DFT results

| Crystal | Symmetry | System | Theory | Remark | Result |
|---|---|---|---|---|---|
| nickel(IV) oxide | - | 2D sheet, -1.5% biaxial strain in its plane | DFT-PBEsol | - | mean nearest-neighbour (NN) spacing 1.850 Å; separation of the outermost nuclei along the surface normal 1.911 Å; minimum distance from Ni to its nearest neighbors 1.850 Å; maximum distance from Ni to its first-shell neighbors 1.850 Å |
| ZrTaCoSi2 | I-4m2 | -3% biaxial strain in the (001) plane, other dimensions held | DFT-PBE | - | mean nearest-neighbour (NN) spacing 2.465 Å; minimum distance from Co to its nearest neighbors 2.457 Å; maximum distance from Co to its first-shell neighbors 2.614 Å |
| thallium monobromide | - | 2D sheet, +1.6% biaxial strain in its plane | DFT-PBE | - | mean nearest-neighbour (NN) spacing 3.116 Å; separation of the outermost nuclei along the surface normal 3.264 Å; minimum distance from Br to its nearest neighbors 3.116 Å; maximum distance from Br to its first-shell neighbors 3.411 Å |
| zirconium vanadium silicide (ZrVSi$_2$) | Pmn2$_1$, orthorhombic | +5.4% shear strain between [001] and [010] | DFT (LDA) | - | mean nearest-neighbour (NN) spacing 2.472 Å; minimum distance from Zr to its nearest neighbors 2.617 Å; maximum distance from Zr to its first-shell neighbors 2.950 Å |
| Li$_2$AuSn intermetallic | F$\bar{4}$3m, cubic | on the lattice of Li2AuGe | DFT-PBEsol | - | mean nearest-neighbour (NN) spacing 2.661 Å; average Sn-site bond length (8 nearest neighbors) 2.661 Å |
| Sb2S3 | - | sheet | DFT-PBE | - | mean nearest-neighbour (NN) spacing 2.728 Å; separation of the outermost nuclei along the surface normal 6.521 Å; cell length a 3.924 Å; avg. 1NN shell distance (S site) 2.795 Å |
| lanthanum oxytelluride | I4/mmm, tetragonal | +2% biaxial strain in the (001) plane, other dimensions held | DFT-PBE | - | mean nearest-neighbour (NN) spacing 2.662 Å; minimum distance from Te to its nearest neighbors 3.666 Å; maximum distance from Te to its first-shell neighbors 4.466 Å |
| GeSi$_5$C$_6$ | P3m1, trigonal | on the lattice of PbSi5C6 | DFT-PBE | - | mean nearest-neighbour (NN) spacing 1.959 Å; average Ge-site bond length (4 nearest neighbors) 2.016 Å |
| antiperovskite Mn3GaC | Pm-3m | on the lattice of Mn3AlC | DFT-PBEsol | - | mean nearest-neighbour (NN) spacing 2.035 Å; average Ga-site bond length (12 nearest neighbors) 2.658 Å |
| aurous chloride | P6$_3$mc, hexagonal | - | DFT-PBEsol | doubtful | mean nearest-neighbour (NN) spacing 2.310 Å |
| MoSeTe | P$\bar{6}$m2, hexagonal | +2% biaxial strain in the (0001) plane, other dimensions held | PBE+D3(BJ) | - | mean nearest-neighbour (NN) spacing 2.639 Å; minimum distance from Te to its nearest neighbors 2.710 Å; maximum distance from Te to its first-shell neighbors 2.710 Å |
| Al$_4$PAsSb$_2$ | Cm, monoclinic | +2% biaxial strain in the (100) plane, other dimensions held | DFT-PBEsol | - | mean nearest-neighbour (NN) spacing 2.500 Å; minimum distance from As to its nearest neighbors 2.478 Å; maximum distance from As to its first-shell neighbors 2.593 Å |